DFT results

Calculations on hexagonal Zr$_{2}$TiNi$_{9}$ intermetallic (P6$_{3}$/mmc) with DFT-r2SCAN yield a theoretical band gap E$_{g}$ of 0.0 eV.